Calculated properties

Q: What does PBEsol on HSE06 geometries give for interstitial Ti in diamond cubic Si in Fd-3m (charge +1, spin 3/2, about Td symmetry, nucleus: Si with 4 Si at 2.35 to 2.42 Å and 1 Ti at 2.77 Å, 2.77 Å from the atom with the most spin, mean of 6 alike)?
A: The Voronoi spin population of the atom is 0.106 electrons.